Calculated properties

| Compound | Space group | System | Method | Computed band gap Eg [eV] |
|---|---|---|---|---|
| Cr2TiGe6 | C222 | biaxially strained by -4.5% in the (001) plane | GGA-PBEsol | 0.00 |
| Al5P4As | Imm2 | -2% uniaxial strain along [100] | HSE06@PBE | 1.90 |